Computed values

vdW-DF3-opt1 run on MgZn2Se3 [#119] finished: electron effective mass m* = 0.12 m_e
r²SCAN+D3(BJ) run on InSiS3 [#12], 2D sheet, 2-layer slab finished: energy of cleavage = 0.29 J/m2
DFT-HSE06 run on In2Al3P2As3 [#5] finished: minimum interatomic distance = 2.390 Å
PET-OMat-S (machine-learned potential) run on Zr2GaC [#160] finished: elastic stiffness constant C44 = 61.86 GPa, VRH Poisson's ratio = 0.244, polycrystalline longitudinal sound velocity = 5.690 km s⁻¹, transverse acoustic velocity v_T in polycrystalline form = 3.309 km s⁻¹, elastic Debye temperature θ_D = 423.7 K
DFT (LDA) run on Zr5Pb3O [P63/mcm] finished: electronic DOS in a window of about ±0.4 eV centered on the Fermi energy = 0.566 states/eV per atom
DFT-r2SCAN run on HfZrTi4N6 [#156], neutral missing Ti atom (v_Ti) (site 3 of 4), pure-element reservoirs, 48-atom supercell finished: formation energy = 3.04 eV
DFT-r2SCAN run on CsInBr2(0 0 1) surface [#15], 13.3 Å thick film finished: electron affinity = 1.78 eV
DFT-r2SCAN run on EuRhSi3 [#107], neutral missing Si atom (v_Si) (4-fold site), pure-element reservoirs, 25-atom supercell (remark: doubtful: it includes the strain energy of another functional's geometry) finished: formation energy = 1.81 eV